Simulation summary

[LAK ΔSCF on r2SCAN geometries] gallium zinc oxide (amorphous, 1 Ga per 1 Zn), metal atom (of those within 4 Å) whose 1s level changes most at an O vacancy (charge +2) (remark: not checked against measurements; a learned potential made the glass; without the cell's charged background, about 0.2 eV higher per unit of positive charge; some sites include a lasting rearrangement of the glass): mean Zn 2p core-level binding-energy shift over 6 Zn sites (relative to the Zn mean in the defect-free film) = 0.44 eV, minimum Zn 2p core-level binding-energy shift over 6 Zn sites (relative to the Zn mean in the defect-free film) = -0.01 eV, Zn 2p core-level binding energy shift relative to the Zn average in the defect-free film (maximum over 6 sites where the atom is Zn) = 1.19 eV, mean Zn 2p core-level binding-energy shift over the 3 sites bonded to 3 O (relative to the Zn mean in the defect-free film) = 0.80 eV, mean Zn 2p core-level binding-energy shift over the 3 sites bonded to 4 O (relative to the Zn mean in the defect-free film) = 0.09 eV